TmMn4B4 (P4_2/n, #86); GGA-PBE; heat of formation: -0.45 eV/atom
AgNO3 (R-3c); GGA-PBEsol; heat of formation: 1.23 eV/atom [measured: AgNO3 (Pbca): formation enthalpy = -124.39 kJ/mol (298.15 K)]
SiC (silicon carbide) (Pmm2, #25); GGA-PBE; heat of formation: 0.47 eV/atom [measured: SiC (cubic, beta, F-43m): formation enthalpy = -65.3 kJ/mol (298.15 K)]
ordered Hf0.25Zr0.75O2 (C222, #21); MACE-MPA-0 (machine-learned potential); heat of formation: -3.56 eV/atom
NiTi2 (Fm-3m, #225); GGA-PBE; heat of formation: 0.05 eV/atom [measured: NiTi2 (cubic, Fd-3m): formation enthalpy = -80.8 kJ/mol, or -0.279 eV/atom (298 K)]
Y3Al5N8 (Cm, #8); r²SCAN (remark: doubtful: it includes the strain energy of another functional's geometry); heat of formation: -1.46 eV/atom
ordered In0.75Al0.25P0.75As0.25 (R3m, #160); DFT-LDA (remark: doubtful: it includes the strain energy of another functional's geometry); heat of formation: -0.28 eV/atom
Zn2SSe (P3m1); GGA-PBE; heat of formation: -0.75 eV/atom
Zr2Sn3O10 (Cmmm, #65); GGA-PBE; heat of formation: -2.30 eV/atom
CdSiH3F3 (Pmmm, #47); SevenNet-l3i5 (machine-learned potential); heat of formation: -1.19 eV/atom
PbSi7 (Pm, #6); GGA-PBEsol; heat of formation: 0.18 eV/atom
PdWS4 (Imma, #74); GGA-PBE (remark: doubtful: it includes the strain energy of another functional's geometry); heat of formation: -0.27 eV/atom
LaIn2SiGe (I4mm, #107); GGA-PBEsol; heat of formation: -0.27 eV/atom
ordered Al0.5In1.5NAs (Pm, #6); PET-OMAD-S (machine-learned potential); heat of formation: -0.18 eV/atom
Nb4WCN4 (R3m); GGA-PBE; heat of formation: -0.66 eV/atom
CoAgAl (F-43m, #216); SevenNet-l3i5 (machine-learned potential) (remark: not the ground state); heat of formation: 0.44 eV/atom